| compound | space group | theory | result |
|---|---|---|---|
| Cs2U2HfTiTe10 | No. 10 | PET-OMat-S (machine-learned potential) | shear modulus (VRH average) 10.54 GPa; Young's modulus E in the Hill approximation 25.88 GPa; max. Γ phonon freq. (computed cell) 221.6 1/cm; mixing energy relative to CsUTiTe5 and CsUHfTe5 in the Pmma structure 0.380 meV/atom; Poisson's ratio νH in the Hill approximation 0.227; vL (polycrystal) 2.148 km/s |
| Al6PAs5 | C2 | MACE-MPA-0 (machine-learned potential) | shear modulus (VRH average) 36.94 GPa; Young's modulus E in the Hill approximation 97.10 GPa; Poisson's ratio νH in the Hill approximation 0.314; Vickers hardness (empirical model) 5.579 GPa; vL (polycrystal) 6.306 km/s; transverse elastic wave velocity in the polycrystal 3.283 km/s |
| AuAg2Sn | No. 119 | MACE-MPA-0 (machine-learned potential) | shear modulus (VRH average) 12.47 GPa; Young's modulus E in the Hill approximation 35.42 GPa; elastic constant C11 89.03 GPa; elastic constant C12 60.74 GPa; elastic constant C13 70.29 GPa; elastic constant C33 87.50 GPa |
| Al5GaP5As | No. 1 | HSE06 | shear modulus (VRH average) 50.69 GPa; Young's modulus E in the Hill approximation 127.5 GPa; mixing energy relative to Ga6P5As and Al6P5As in the C2 structure 2.919 meV/atom; Poisson's ratio νH in the Hill approximation 0.258; Vickers hardness (empirical model) 7.654 GPa; vL (polycrystal) 7.343 km/s |
| Ba4Mg4AlGa3 | No. 107 | PET-OMAD-S (machine-learned potential) | shear modulus (VRH average) 12.14 GPa; Young's modulus E in the Hill approximation 31.14 GPa; max. Γ phonon freq. (computed cell) 234.6 1/cm; mixing energy relative to BaMgGa and BaMgAl in the P4/nmm structure 1.516 meV/atom; Poisson's ratio νH in the Hill approximation 0.282; vL (polycrystal) 3.132 km/s |
| Ge4Te3Se | Pm-3m | r2SCAN+rVV10 | shear modulus (VRH average) 47.54 GPa; Young's modulus E in the Hill approximation 111.2 GPa; Poisson's ratio νH in the Hill approximation 0.169; vL (polycrystal) 4.390 km/s; transverse elastic wave velocity in the polycrystal 2.770 km/s; Debye temperature (elastic) 309.5 K |
| Sn6Te4Se | C2 | PET-OMAD-S (machine-learned potential) | shear modulus (VRH average) 13.31 GPa; Young's modulus E in the Hill approximation 35.45 GPa; max. Γ phonon freq. (computed cell) 135.0 1/cm; Poisson's ratio νH in the Hill approximation 0.332; vL (polycrystal) 2.813 km/s; transverse elastic wave velocity in the polycrystal 1.412 km/s |
| Ca3Ni7SiGe | R3m | MACE-MPA-0 (machine-learned potential) | shear modulus (VRH average) 42.83 GPa; Young's modulus E in the Hill approximation 110.1 GPa; max. Γ phonon freq. (computed cell) 326.1 1/cm; mixing energy relative to Ca3Ni7Si2 and Ca3Ni7Ge2 in the R-3m structure 3.678 meV/atom; Poisson's ratio νH in the Hill approximation 0.286; vL (polycrystal) 4.990 km/s |
| BaCaZn4O6 | C2/m | MACE-MPA-0 (machine-learned potential) | shear modulus (VRH average) 52.31 GPa; Young's modulus E in the Hill approximation 136.6 GPa; max. Γ phonon freq. (computed cell) 526.6 1/cm; Poisson's ratio νH in the Hill approximation 0.305; vL (polycrystal) 5.752 km/s; transverse elastic wave velocity in the polycrystal 3.044 km/s |
| ZnCd5Se3S3 | No. 6 | PET-MAD-S 1.6 (machine-learned potential) | shear modulus (VRH average) 17.32 GPa; Young's modulus E in the Hill approximation 47.10 GPa; max. Γ phonon freq. (computed cell) 300.8 1/cm; Poisson's ratio νH in the Hill approximation 0.360; vL (polycrystal) 3.929 km/s; transverse elastic wave velocity in the polycrystal 1.839 km/s |
| In4AlPSb4 | No. 44 | MACE-MPA-0 (machine-learned potential) | shear modulus (VRH average) 19.70 GPa; Young's modulus E in the Hill approximation 51.61 GPa; Poisson's ratio νH in the Hill approximation 0.310; Vickers hardness (empirical model) 2.975 GPa; vL (polycrystal) 3.722 km/s; transverse elastic wave velocity in the polycrystal 1.954 km/s |
| Sn5SSe4 | No. 12 | PET-MAD-S 1.6 (machine-learned potential) | shear modulus (VRH average) 25.89 GPa; Young's modulus E in the Hill approximation 66.44 GPa; Poisson's ratio νH in the Hill approximation 0.283; vL (polycrystal) 3.834 km/s; transverse elastic wave velocity in the polycrystal 2.109 km/s; Debye temperature (elastic) 233.7 K |
| SnPt2Se6 | No. 162 | rev-vdW-DF2 | shear modulus (VRH average) 15.61 GPa; Young's modulus E in the Hill approximation 40.19 GPa; elastic constant C11 123.5 GPa; elastic constant C12 36.03 GPa; elastic constant C13 16.66 GPa; elastic constant C33 18.01 GPa |
| Pt4Al5In | No. 8 | PET-OMat-S (machine-learned potential) | shear modulus (VRH average) 61.92 GPa; Young's modulus E in the Hill approximation 162.2 GPa; max. Γ phonon freq. (computed cell) 360.5 1/cm; mixing energy relative to Pt2In3 and Pt2Al3 in the P-3m1 structure 29.20 meV/atom; Poisson's ratio νH in the Hill approximation 0.310; vL (polycrystal) 4.727 km/s |
| Zr2Ir2SiGe | Pmn21 | SevenNet-0 (machine-learned potential) | shear modulus (VRH average) 39.46 GPa; Young's modulus E in the Hill approximation 110.0 GPa; max. Γ phonon freq. (computed cell) 332.8 1/cm; mixing energy relative to ZrIrGe and ZrIrSi in the Pnma structure 6.705 meV/atom; Poisson's ratio νH in the Hill approximation 0.394; vL (polycrystal) 4.530 km/s |
| AgCo4MnTe2Se6 | R3m | MACE-MPA-0 (machine-learned potential) | shear modulus (VRH average) 29.44 GPa; Young's modulus E in the Hill approximation 78.68 GPa; max. Γ phonon freq. (computed cell) 266.9 1/cm; mixing energy relative to AgCo4MnSe8 and AgCo4MnTe8 in the F-43m structure -5.139 meV/atom; Poisson's ratio νH in the Hill approximation 0.336; vL (polycrystal) 4.226 km/s |
| BaZn2SiGeO7 | P21/m | MACE-MPA-0 (machine-learned potential) | shear modulus (VRH average) 27.34 GPa; Young's modulus E in the Hill approximation 74.00 GPa; max. Γ phonon freq. (computed cell) 942.8 1/cm; mixing energy relative to BaZn2Si2O7 and BaZn2Ge2O7 in the Cmcm structure -0.185 meV/atom; Poisson's ratio νH in the Hill approximation 0.353; vL (polycrystal) 5.247 km/s |
| Mn2Fe5Ni7 | P4/mmm | MACE-MPA-0 (machine-learned potential) | shear modulus (VRH average) 81.40 GPa; Young's modulus E in the Hill approximation 206.4 GPa; elastic constant C11 256.4 GPa; elastic constant C12 40.68 GPa; elastic constant C13 123.0 GPa; elastic constant C33 274.1 GPa |
| Rb2ZrCl4Br2 | No. 87 | PET-MAD-S 1.6+D3(BJ) (machine-learned potential) | shear modulus (VRH average) 6.77 GPa; Young's modulus E in the Hill approximation 17.63 GPa; elastic constant C11 26.59 GPa; elastic constant C12 6.20 GPa; elastic constant C13 11.71 GPa; elastic constant C33 20.95 GPa |
| Ta2W6NbMo | No. 38 | PET-MAD-S 1.6 (machine-learned potential) | shear modulus (VRH average) 94.98 GPa; Young's modulus E in the Hill approximation 245.9 GPa; max. Γ phonon freq. (computed cell) 231.4 1/cm; mixing energy relative to TaW3Mo and TaW3Nb in the Fmm2 structure -12.69 meV/atom; Poisson's ratio νH in the Hill approximation 0.294; vL (polycrystal) 4.421 km/s |
| RuPtNi2Al4 | No. 99 | SevenNet-l3i5 (machine-learned potential) | shear modulus (VRH average) 44.59 GPa; Young's modulus E in the Hill approximation 123.2 GPa; elastic constant C11 215.9 GPa; elastic constant C12 158.4 GPa; elastic constant C13 150.9 GPa; elastic constant C33 208.4 GPa |
| Zr2TaSi2 | No. 127 | PBEsol | shear modulus (VRH average) 114.9 GPa; Young's modulus E in the Hill approximation 280.9 GPa; elastic constant C11 337.0 GPa; elastic constant C12 88.30 GPa; elastic constant C13 108.8 GPa; elastic constant C33 242.0 GPa |
| AlSeCl | No. 156 | HSE06+D3 | shear modulus (VRH average) 10.45 GPa; Young's modulus E in the Hill approximation 26.58 GPa; elastic constant C11 75.17 GPa; elastic constant C12 21.29 GPa; elastic constant C13 3.08 GPa; elastic constant C33 17.53 GPa |
| ScGeNbO6 | No. 102 | MACE-MPA-0 (machine-learned potential) | shear modulus (VRH average) 91.17 GPa; Young's modulus E in the Hill approximation 233.8 GPa; elastic constant C11 234.1 GPa; elastic constant C12 146.8 GPa; elastic constant C13 122.3 GPa; elastic constant C33 386.4 GPa |